{"compound": "C12H10CdCl2N2O6", "space_group": "P21/c", "method": "DFT-HSE06", "computed smallest valence-to-conduction band separation at the same k-point [eV]": 4.79, "computed E_g (with SOC) [eV]": 4.59}